C20H28I2O4 (P21/c) by r2SCAN+D3(BJ) (remark: without LO-TO splitting) -> highest phonon wavenumber at q = 0 (without LO–TO splitting) 3197 cm⁻¹
NbMoPt6 (P4/mmm) by PBEsol+DMFT -> largest lasting magnetic moment of any d shell in the paramagnetic regime 1.275 Bohr magnetons, highest instantaneous on-site magnetic moment of the d electrons 2.172 Bohr magnetons, quasiparticle mass enhancement factor m*/m_b 1.570
Pu2SOF2 (No. 23) by GGA-PBEsol -> largest single-site spin moment (m_max) 4.364 Bohr magnetons, total energy with respect to the P-4m2 configuration with 33% unlike-atom pairs -124.1 meV per atom
VRu7 (No. 187) by r²SCAN -> elastic stiffness c33 621.0 GPa, elastic stiffness c44 178.7 GPa, Voigt-Reuss-Hill Poisson ratio ν_VRH 0.259, polycrystalline longitudinal sound velocity 6.950 km/s, transverse acoustic velocity v_T in polycrystalline form 3.963 km/s, Debye characteristic temperature from elastic data 551.5 K
Mo2S2SeTe, sheet, +1.6% biaxial strain in its plane by DFT-LDA -> calculated electronic band gap 1.4 eV
anatase TiO2 by HSE -> electron effective mass 0.61 mₑ [lab value: electron mass 1 m_e (anatase, single crystal)]
C8H10Se4 (No. 4) by MACE-MPA-0+D3(BJ) (machine-learned potential) -> enthalpy of formation 0.0 eV per atom
MgPb3S3Se (No. 160), +1.5% biaxial strain in the (0001) plane by TASK -> median energy of optical transitions 4.445 eV
Ca2NbN3 (No. 15), -2% biaxial strain in the (010) plane by r²SCAN -> V/N 15 Å3/atom
TiRu4In (F-43m) by HISS -> near-Fermi-level density of states (DOS, window half-width ≈ 0.2 eV) 0.578 states/eV per atom
MnRuIrGa (No. 160) by r²SCAN -> near-Fermi-level density of states (DOS, window half-width ≈ 0.4 eV) 0.495 states/eV per atom, largest single-site spin moment (m_max) 3.520 Bohr magnetons
Na3CrH6 (C2/m), -0.5% biaxial strain in the (001) plane by HSE -> threshold energy for strong absorption (10 per micrometer) 5.339 eV, R at 589 nm 7.958 %, refractive index at a wavelength of 589 nm 1.786, 589 nm extinction coefficient 0.000, refractive index at a wavelength of 193 nm 2.027, 193 nm extinction coefficient 1.252